Within AM05, monoclinic HgCdBaCs₂S₄ (space group Cm) (remark: doubtful: it includes the strain energy of another functional's geometry) is found to have an enthalpy of mixing ΔH_mix from the C2/m end members Cs₂BaCd₂S₄ and Cs₂BaHg₂S₄ of -0.550 meV/atom.